We ran PET-OMat-S (machine-learned potential) on MnPt$_{7}$ (Cmmm) and found that its softest optical mode frequency at q = 0 (negative if unstable) is 71.70 cm⁻¹.